Simulation summary

Task: estimate the DFT-PBEsol result for YNi₂Ga (R3̄m).
Answer: lowest q = 0 optical phonon frequency ν_opt (minus sign if imaginary) 113.9 1/cm